Computed values

| crystal | system | method | remark | result |
|---|---|---|---|---|
| free-standing (101) slab of polar orthorhombic (Pca21) ZrO₂ with 8 cation layers | polar axis c, with 1 H2O taken up on each face per 37 Å² cell | r²SCAN on r²SCAN+rVV10 geometries | the same calculation in r2SCAN+rVV10 missed its lab check; includes the effect of the field from its faces' net charge; it may have no barrier to the lower form; only metastable | E_ads per H₂O on the clean slab (negative if exothermic) -1.907 eV |
| substrate-free Hf₀.₅Zr₀.₅O₂ film 4 cation layers thick, cut parallel to the (110) plane of the tetragonal P42/nmc crystal | indexed on a 3.6 × 3.6 × 5.2 Å cell, Hf and Zr in alternate planes, with 2 × (O replaced by 2 F) on each face per 26 Å² cell | one-shot HSE06 on r²SCAN+rVV10 orbitals and geometries | not checked against measurements; the film left that phase as it relaxed, and what it became depends on the search; the bare film was held to its symmetry | reaction energy relative to the bare film per O replaced by 2 F, consuming HF and releasing H₂O (negative if favorable) -2.978 eV |
| free-standing (111) slab of polar orthorhombic (Pca21) HfO₂ with 2 cation layers | polar axis c, with 4 H2O taken up on each face per 45 Å² cell | r²SCAN on r²SCAN+rVV10 geometries | the same calculation in r2SCAN+rVV10 missed its lab check; includes the effect of the field from its faces' net charge | E_ads per H₂O on the clean slab (negative if exothermic) -1.166 eV |